Calculated properties

monoclinic ordered Si1.5Ge0.5C (Cm, monoclinic), (010)-oriented surface, 7.8 Å slab / DFT-r2SCAN / mean NN distance: 1.772 Å / geometric slab thickness excluding atomic radii: 6.553 Å / shortest interatomic distance: 1.397 Å
monoclinic Pt4CuSn (C2/m, monoclinic), (010)-oriented surface, 9.4 Å slab / DFT-r2SCAN / mean NN distance: 2.670 Å / geometric slab thickness excluding atomic radii: 7.647 Å / shortest interatomic distance: 2.633 Å
orthorhombic Ag6ZnSn2 (Immm, orthorhombic), (110)-oriented surface, 8.5 Å slab / DFT-r2SCAN / mean NN distance: 2.697 Å / geometric slab thickness excluding atomic radii: 6.514 Å / shortest interatomic distance: 2.638 Å
tetragonal V2RhGa (I4/mmm, tetragonal), (100)-oriented surface, 8.2 Å slab / DFT-r2SCAN / mean NN distance: 2.488 Å / geometric slab thickness excluding atomic radii: 6.480 Å / shortest interatomic distance: 2.387 Å
TiNiAg (I4mm), (110) surface, 8.9 Å film / DFT-r2SCAN / mean NN distance: 2.465 Å / geometric slab thickness excluding atomic radii: 6.772 Å / shortest interatomic distance: 2.312 Å
monoclinic Nb2Ti3C5 (C2/m, monoclinic), (100)-oriented surface, 17.8 Å slab / DFT-r2SCAN / mean NN distance: 2.112 Å / geometric slab thickness excluding atomic radii: 16.67 Å / shortest interatomic distance: 1.997 Å
cubic Cu3Si (Pm-3m, cubic), (311)-oriented surface, 9.7 Å slab / DFT-r2SCAN / mean NN distance: 2.417 Å / geometric slab thickness excluding atomic radii: 8.522 Å / shortest interatomic distance: 2.331 Å
MgCdSe2 (Cm), (010) surface, 10.6 Å film / DFT-HSE06 / mean NN distance: 2.561 Å / geometric slab thickness excluding atomic radii: 8.944 Å / shortest interatomic distance: 2.499 Å